Computed values

formula; space group; case; theory; result; expt.
cubic MgVO2; No. 227; -; DFT-r2SCAN; "density 4.65 g/cc; formation energy ΔE_cp relative to the most competing phases 25 meV/atom; cohesive energy (E_coh) 5.61 eV per atom"; -
monoclinic Ag2RhHfO5; No. 4; -; DFT-r2SCAN; "density 8.29 g/cc; formation energy ΔE_cp relative to the most competing phases 111 meV/atom; cohesive energy (E_coh) 5.05 eV per atom; DOS at the Fermi level 0.08 per eV per atom"; -
monoclinic InAlO3; No. 14; -; r2SCAN+rVV10; volume per atom 10.5 Å^3/atom; -
DyZr3N2; Pmma; -; DFT-r2SCAN; "density 7.35 g/cc; formation energy ΔE_cp relative to the most competing phases 59 meV/atom; DOS at the Fermi level 0.43 per eV per atom"; -
triclinic Au2RuO6; No. 2; -; DFT-r2SCAN; "density 7.08 g/cc; formation energy ΔE_cp relative to the most competing phases 54 meV/atom; cohesive energy (E_coh) 3.78 eV per atom"; -
orthorhombic Fe2Mo2O9; No. 36; transition: Néel; r2SCAN+U fit to orders; Curie-Weiss temperature from energy mapping -1009 K; -
orthorhombic AuAl2TiS5; No. 47; -; r2SCAN+rVV10; "highest magnetic moment on any atom 0.63 μ_B; μ_0M 0.00 T; absolute spin polarisation at the Fermi level 0.00 %; energy of the lowest non-ferromagnetic order relative to the ferromagnetic state -7 meV per magnetic atom"; -
monoclinic CoSiTe4; No. 10; -; HSE06+D3; total magnetic moment per atom 0.00 μB/atom; -
tetragonal Fe3O4; No. 76; -; r2SCAN+U; formation energy per atom -1.66 eV per atom; Fe3O4 (magnetite, α, Fd-3m): formation enthalpy = -1118.4 kJ/mol (298 K)
monoclinic Tl2O(O2); No. 12; -; DFT-r2SCAN; total magnetic moment per atom 0.00 μB/atom; -
tetragonal TiCu2; No. 139; -; DFT-r2SCAN; total magnetic moment per atom 0.00 μB/atom; -
orthorhombic ScRuN; No. 51; -; a learned potential, harmonic, on a structure that the potential relaxed and DFT didn't; "lowest Γ-point optical phonon frequency from a machine-learned potential (negative if imaginary) 33 1/cm; ML-potential frequency of the top Gamma-point phonon excluding the LO shift 662 1/cm; lowest phonon frequency at cell-doubling wavevectors from a machine-learning potential (negative if imaginary) 15 1/cm; imaginary soft-mode frequency from an ML potential (most negative value, 0 if none) 0 1/cm; MLIP maximum phonon frequency 693 1/cm; MLIP-predicted mean phonon wavenumber 325 1/cm"; -
chalcopyrite-type CuPN2; -; -; the RPA on the rivals' mixture (on r2SCAN's orbitals); energy relative to the competing phase assemblage in the random-phase approximation -49 meV/atom; -
monoclinic Ge2ON2; No. 15; -; DFT-r2SCAN; formation energy per atom -0.56 eV per atom; -
monoclinic Co3GaGe3; No. 5; -; DFT-r2SCAN; total magnetic moment per atom 0.00 μB/atom; -
tetragonal Ca3LaCo4N4; No. 111; double counting: fixed, bands: r2scan, kelvin: 600; r2SCAN+DMFT at 600 K with a fixed double counting, paramagnetic; "theoretical paramagnetic-phase band gap from dynamical mean-field theory 0.0 eV; maximum persistent local magnetic moment along one axis in the paramagnetic state (DMFT) 0.84 μ_B; largest unscreened (instantaneous) local moment along one axis within DMFT 1.58 μ_B"; -
triclinic CuAu5Se3; No. 1; -; r2SCAN+rVV10; total magnetic moment per atom 0.00 μB/atom; -
orthorhombic MgFeVO4; No. 74; start: HSE06; DFT (HSE06); HSE06 band gap before the G0W0 quasiparticle correction 2.12 eV; -
monoclinic BiCuVO6; No. 7; -; r2SCAN+rVV10; "highest magnetic moment on any atom 0.66 μ_B; μ_0M 0.00 T; energy of the lowest non-ferromagnetic order relative to the ferromagnetic state -6 meV per magnetic atom"; -
tetragonal B2AsP; No. 122; -; DFT-r2SCAN; formation energy per atom -0.29 eV per atom; -
orthorhombic AgGeF3; No. 36; -; DFT-r2SCAN; "density 5.28 g/cc; formation energy ΔE_cp relative to the most competing phases 53 meV/atom; cohesive energy (E_coh) 3.77 eV per atom"; -
triclinic Cu2PtRuO5; No. 2; -; DFT-r2SCAN; formation energy per atom -0.69 eV per atom; -
monoclinic NaLiCuOF2; No. 14; -; DFT-r2SCAN; volume per atom 10.5 Å^3/atom; -
C5H4; I-42m; -; the RPA on formation and cohesion (on r2SCAN's orbitals); "ΔE_f^RPA -0.09 eV per atom; RPA cohesive energy 5.07 eV per atom"; -